DFT results

We ran PET-MAD-S 1.6 (machine-learned potential) on ordered AlP₀.₂Sb₀.₄As₀.₄ [#8] and found that its longitudinal sound velocity vl (polycrystalline) is 5.394 km s⁻¹, its transverse sound velocity vt of the polycrystalline aggregate is 3.084 km s⁻¹ and its θD^el is 349.6 K.
We ran DFT-LDA on Zn₃PtY₂ [#25] and found that its DOS within ~0.4 eV of EF is 0.649 states/eV per atom.